Calculated properties

When orthorhombic Pmc2₁ MgZnO2 with Mo at 1.3×10²¹ cm⁻³ on 6.25% of Zn sites (ordered alloy, periodic array of neutral dopants, at the undoped r2SCAN lattice, site symmetry 1, no spin-orbit coupling) is calculated with r²SCAN (remark: the same calculation in HSE06 missed its lab check; another form is close in energy, and other methods may prefer it; dopant states pin the Fermi level, so the carrier count is an estimate), the calculated change in the band gap on doping (between the host-like band edges) is -0.108 eV.
We ran r²SCAN on cleavage along the (110) plane of ZrAl3 (I4/mmm) (D023 structure, a cut that shares one atomic plane's atoms between the two sides, with Al outermost on both sides) (remark: r2SCAN probably overstates the clean faces' magnetism; this cut was chosen for its relaxed work, and a flat one may break fewer bonds) and found that its traction (at a rigid opening of 0.15 Å) is 11.7 GPa, its traction (at a rigid opening of 0.3 Å) is 18.8 GPa, its traction (at a rigid opening of 0.45 Å) is 22.7 GPa, its traction (at a rigid opening of 0.6 Å) is 24.3 GPa, its traction (at a rigid opening of 0.66 Å) is 24.4 GPa and its traction (at a rigid opening of 0.8 Å) is 23.9 GPa.
We ran harmonic transition-state theory on r2SCAN+rVV10//rev-vdW-DF2 on dissociation of adsorbed Mo(CO)3 into adsorbed Mo(CO)2 and CO on the (110) surface of tetragonal MoSi2, Mo/Si-terminated (remark: the same calculation in rev-vdW-DF2 missed its lab check on barriers; no saddle, and the path may rise further) and found that its log10 of the forward rate constant in s⁻¹ (200 °C) is 6.8, its log10 of the forward rate constant in s⁻¹ (300 °C) is 8.1, its log10 of the forward rate constant in s⁻¹ (400 °C) is 9.0 and its log10 of the backward rate constant in s⁻¹ (300 °C, per site at unit coverages) is 3.0.
We ran r²SCAN on N on the Si site near the interface of HfO2 on Si(001) (8.2 Å into the Si from interface 2, the lower (001) face of Si against HfO2) (remark: one site in one model; the same calculation in HSE06 missed its lab check) and found that its transition level above valence band of Si (+1/0) is 0.07 eV and its transition level above valence band of Si (0/-1) is 0.69 eV.
When one H2 molecule in amorphous GeSe2 (at one cell's bottleneck, in a ring of 11 Ge and 11 Se atoms, centred 2.54 Å from the nearest atom of the undisturbed glass, closest contact H to Se 2.60 Å) is calculated with r2SCAN+rVV10 (remark: a learned potential made the glass), the length of the hop over the barrier is 3.8 Å, the largest net move of an atom of the glass in the hop over the barrier is 0.4 Å, the barrier of that single hop from its shallower side (at coarser settings) is 0.08 eV and the barrier of that single hop from its deeper side (at coarser settings) is 0.31 eV.
When the band of the Ga-N stretch of NH2 bonded to Ga (2 modes per cell) at the reacting site after the step N-H* + HfCl4 → N-HfCl3* + HCl on GaN(10-10), with one NH2 on each top Ga and one H on each top N (1.0 nm² cell) is calculated with r2SCAN+rVV10 (remark: not checked against measurements; the product may have lower forms), the infrared intensity (per cell, field normal to the surface) is 16 km/mol.
We ran RPBE//rev-vdW-DF2 on H2 on Al/Ni-terminated NiAl(110) with 7.5 preadsorbed I atoms/nm² (0.94 nm² cell) (remark: the same calculation in rev-vdW-DF2 missed its lab check on clean surfaces) and found that its adsorption energy (negative if bound) is 0.01 eV and its change in adsorption energy from the clean surface (positive if weaker) is 0.00 eV.
We ran HSE06 on r2SCAN geometries on bulk ZnSe (F-43m) in which 3.12% of the selenium sites are occupied by bromine (impurity density 6.9×10²⁰ cm⁻³) (periodic array of neutral dopants, at the undoped r2SCAN lattice, no spin-orbit coupling) (remark: not checked against measurements; the sampled k-points may miss some valleys) and found that its Fermi level above the conduction band edge (undoped host with as many electrons in jellium) is 1.217 eV.
We ran HSE06 ΔSCF on a Ga atom (bonded to 2 O at 1.90 to 2.04 Å and 2 N at 1.92 to 1.93 Å; bonded to the added O; 0.8 Å into the GaN from the interface at the Ga face (0001) of GaN) at an N vacancy with added O (charge +1; 1.5 Å into the GaN from the interface at the Ga face (0001) of GaN) in a stack of Al2O3/GaN(0001) (remark: atoms' shifts narrowly missed their lab check; one small model of the interface; the glass has partly ordered) and found that its core-level Ga 2p binding-energy shift (relative to the mean line inside the GaN without the defect) is 1.39 eV.
We ran B3LYP-D4/C-PCM on H2O (assisted by H3PO4) + Si(NH2)3-N(SiH3)2 (nitride cluster model) in water, fourth transition state of Si-N bond cleavage (3 further explicit waters, etchant at 1 mol/L, associative path; at this point: Si-O forms) and found that its Si-N distance (bond to the leaving group) is 1.727 Å, its magnitude of the imaginary frequency is 101 cm-1, its Si-O distance (forming bond) is 2.893 Å and its angle between the forming bond and the bond to the leaving group is 171 degrees.
We ran rev-vdW-DF2 on atomic H adsorbed on Si-terminated PtSi(011) (axes b < a < c) precovered with 5.7 F per nm² (1.58 nm² cell) (remark: this method missed its lab check on clean surfaces; the surface itself rearranges; the layer rearranges into a lower form than its reference; an adsorbed state may be short-lived) and found that its formation energy (against H2(g)) is 0.06 eV and its change in adsorption energy from the clean surface (positive if weaker) is 0.70 eV.
When the etch step *RuF2 + *F → RuF3(g) (the Ru is an adatom, and takes F from the terrace) on Ru(10-10) with a terrace F density of 4.4 per nm² (0.92 nm² cell) is calculated with r2SCAN+rVV10 (remark: not checked against measurements; its electronic state is in doubt; r2SCAN+rVV10's magnetism here may be an artefact), the reaction energy (to the adsorbed products, before desorption) is 0.03 eV.
We ran PW6B95-D3(BJ)//ωB97X-D3(BJ) on the formation of W(SiF2CH3)(CH3)5 from W(CH3)6 and SiF2 via gas-phase insertion (remark: the same calculation in ωB97M-V missed its lab check on transition metals' reaction enthalpies) and found that its reaction enthalpy at 298 K is -212.3 kJ/mol.
When a surface N atom (bonded to 3 Si, and to Hf of the adsorbate; level with the adsorbate-free surface's top heavy atom) beside reacted HfCp(NMe2)3 (split into C11H22HfN3 (on N and Si) and H (on N)) on bare β-Si3N4(0001) (coverage 0.67 per nm²) is calculated with r2SCAN ΔSCF on r2SCAN+rVV10 geometries (remark: its lab check passed, but had no case like this; the surface is metastable, as it has a lower form; other products may be lower), the core-level N 1s binding energy (from the vacuum level of the adsorbate-free surface, calibrated to one measured line) is 402.66 eV, the core-level N 1s binding-energy shift (relative to the substrate's own line) is 0.02 eV, the initial-state part of the N 1s shift (relative to the substrate's own line) is 0.25 eV and the final-state (screening) part of the N 1s shift (relative to the substrate's own line) is -0.23 eV.
We ran r2SCAN+rVV10 on zb-AlN:Sr,Hf with Sr on 16.7% and Hf on 16.7% of cation sites (stress-free, one quasi-random Al32Sr8Hf8N48 cell) and found that its volume per cation site is 24.98 Å³.
We ran r2SCAN molecular dynamics on the recoil ejection of H from the surface of InP(100)-(2×2), ending in P dimers with one H each (kick along the outward normal to the H atom, which has 1 H-P bond to the surface and is outermost, 1.39 nm² cell at 0 K, one trajectory after a recoil of 3.532 eV) and found that its kinetic energy of the H along the normal (at 2.22 fs) is 2.27 eV, its kinetic energy of the H along the normal (at 5.36 fs) is 0.86 eV, its kinetic energy of the H along the normal (at 10.44 fs) is 0.34 eV and its kinetic energy of the H along the normal (at 18.03 fs) is 0.17 eV.
We ran r²SCAN on interstitial P (P_{i}) diffusion in W (Pm-3n) (at the highest saddle for diffusion in three dimensions, P next to 5 W) and found that its vibrational energy ħω of P in the fixed host (lower of two modes across the path) is 43 meV and its vibrational energy ħω of P in the fixed host (higher of two modes across the path) is 80 meV.
When the Cl_{Te}-H_{i} complex in CdTe (charge 0, atom: Te with 4 Cd at 2.84 to 2.86 Å, 4.6 Å from the defect) is calculated with r²SCAN, the Bader charge of Te (ground state) is -0.60 e and the change in the Bader charge of Te (from the perfect crystal) is 0.00 e.
When HfO2/GaN(0001) interface with a nearby oxygen vacancy (1.5 Å into the amorphous HfO2 from interface 2, the N face, (000-1), of GaN against HfO2, at a site bonded to 3 Hf, Fermi level at the VBM of GaN, against O2 molecules) is calculated with HSE (remark: one site in one model; the defect moves or rebonds away from this site; not checked against measurements), the formation energy (charge 0) is 5.91 eV.
We ran r²SCAN on N on O's site next to a vacancy of O in ZrSiO4 (I41/amd) (charge +3) (remark: such values missed their lab check, which had only other elements) and found that its initial-state Zr 3d binding-energy shift from the perfect crystal (one atom 2.0 Å from the defect's centre) is 0.75 eV and its initial-state Zr 3d binding-energy shift from the perfect crystal (one atom 2.1 Å from the defect's centre) is 0.97 eV.
When an In atom (bonded to 5 O; 3.90 Å from the defect) at an O vacancy holding two H (charge +2; as one H on metal and a hydroxyl; the missing O was bonded to 4 In; nearest metals In at 2.1 Å, In at 2.3 Å, In at 2.3 Å, In at 2.6 Å and Ga at 3.5 Å) in amorphous In-Ga-Zn-O (In:Ga:Zn = 3:1:2) is calculated with LAK on r2SCAN geometries (remark: such values missed their lab check, which had only other elements; a learned potential made the glass; the sign means little, as η is near 1), the quadrupole coupling C_Q of ¹¹⁵In is -184 MHz.
We ran r2SCAN+rVV10 on a zero-bias MIM junction of FE Hf0.5Zr0.5O2(001) (Pca2_1) with Mo(110) on both sides (8 cation planes thick, ordered alloy, bcc Mo strained to fit the film, abrupt single-domain model, polarization counted from cubic fluorite, with Nb in place of the metal of the electrode's first plane at its top interface, polarized toward the top interface) (remark: not checked against measurements) and found that its out-of-plane polarization in the film's middle as a share of the bulk's is 93 %.
We ran HISS + transition-state theory with r2SCAN prefactors on hydrogen interstitial in low-density a-InGaZnO4 with a density of 4.75 g cm⁻³ (168-atom sample no. 7) (remark: a learned potential made the glass; the activation energy is too high, to judge by measurements) and found that its log10 of the defect's diffusivity in cm²/s (at 100 °C, Fermi level at the conduction band minimum, with trapping at charge -1) is -26.5, its log10 of the defect's diffusivity in cm²/s (at 200 °C, Fermi level at the conduction band minimum, with trapping at charge -1) is -21.3, its log10 of the defect's diffusivity in cm²/s (at 300 °C, Fermi level at the conduction band minimum, with trapping at charge -1) is -17.9 and its log10 of the defect's diffusivity in cm²/s (at 400 °C, Fermi level at the conduction band minimum, with trapping at charge -1) is -15.5.
When cyclic C(CH3)CH2CH2CHCH adsorbed on the Rh(100) surface is calculated with rev-vdW-DF2 (remark: this method missed its lab check), the formation energy (against CH4(g) and H2(g)) is 3.78 eV.
We ran finite-field PBEsol on those unreacted Ge-H bonds that were held in place (2 per cell) around the step O-H* + MoO2Cl2 → O-MoO2Cl* + HCl on Si0.5Ge0.5(100), with OH on each dimer's Si and H on its Ge, on alternate sides of the row (1.2 nm² cell) (remark: not checked against measurements; one random arrangement of the alloy; the product may have lower forms; each bond is taken as a local mode) and found that its summed infrared intensity of their stretches (after the step, field normal to the surface) is 31 km/mol.
We ran DD-PBE0 on HSE06 geometries on Tc_{Zr} in m-ZrO2 (charge +1, spin 1, about C1 symmetry, nucleus: O with 1 Tc at 2.05 Å and 3 Zr at 2.18 to 2.31 Å, 2.05 Å from the atom with the most spin) and found that its isotropic ¹⁷O hyperfine coupling a is -1.51 MHz, its axial ¹⁷O hyperfine coupling b (A∥ = a + 2b) is -3.37 MHz, its quadrupole coupling eQVzz/h of ¹⁷O is -4.16 MHz and its net spin on the atom (in its Voronoi cell) is 0.043 electrons.
When interstitially dissolved B in the subsurface region of RhAl(110) terminated by Al and Rh (1.3 B atoms/nm², most stable site 2.15 to 4.3 Å deep) is calculated with rev-vdW-DF2, the largest displacement of a host atom is 0.74 Å and the strain energy of the host lattice is 1.99 eV.
When the aqueous cleavage of the Si-O bond of Si(NH2)3-OSiH3 (a cluster model of silicon oxynitride) by HF with HCl (3 further explicit waters, etchant at 1 mol/L, its parts already together, associative path) is calculated with PBE0-D3(BJ)/SMD//B3LYP-D4 (remark: this method missed its lab check; in ωB97M-V/SMD it lies below a neighboring minimum, so is no barrier from that side), the Gibbs energy of the third transition state relative to the separated reactants (H transfer, 25 °C) is -81.3 kJ/mol and the Gibbs energy of the fifth transition state relative to the separated reactants (Si-O breaks, 25 °C) is -62.9 kJ/mol.
We ran r²SCAN on interstitial C next to a vacancy of Al in AuAl (P21/m) (vacancy on the 2e Al site whose nearest neighbor is Au at 2.59 Å, cell with β = 92°) (remark: may depend on the cell's size; only metastable, as the same atoms are lower as a pair) and found that its relaxation volume (240-site supercell) is 2.7 Å³, its distance from the defect atom to the nearest Al atom is 1.96 Å, its distance from the C defect atom to the center of the vacant site is 2.07 Å and its Bader charge of the C defect atom is -1.96 e.
When substitutional W at the Σ5(310)[001] symmetric tilt grain boundary in fcc Cu (one W atom per 0.20 nm² of boundary, pulled along its normal at 0 K with the lateral lattice held, 40-site bicrystal 3.6 Å across at its narrowest with boundaries 12 Å apart, strain counted from the clean bicrystal's length, tension positive) is calculated with r²SCAN, the normal stress (at 0% strain) is 0.0 GPa, the normal stress (at 3% strain) is 5.6 GPa, the normal stress (at 6% strain) is 10.4 GPa, the normal stress (at 9% strain) is 14.2 GPa, the normal stress (at 12% strain) is 17.3 GPa and the normal stress (at 15% strain) is 19.7 GPa.
We ran HSE on a regular arsenic-arsenic bond near the interface of Al2O3 with the arsenic-terminated (001) face of In0.5Ga0.5As (1.2 Å into the In0.5Ga0.5As from interface 1, the upper As-terminated (001) face of In0.5Ga0.5As against Al2O3, at a site bonded to 1 As + 1 Ga + 1 In) (remark: one site in one model) and found that its shortest distance across the site, As-As (charge state +2) is 4.30 Å.
We ran HSE06 on r2SCAN geometries on an O atom (bonded to 3 In and 1 Ga at 1.90 to 2.32 Å) in amorphous In-Ga-O with In:Ga = 1:1 (defect-free, quenched sample 8) (remark: such values missed their lab check; a learned potential made the glass) and found that its quadrupole coupling C_Q of ¹⁷O is -2.91 MHz.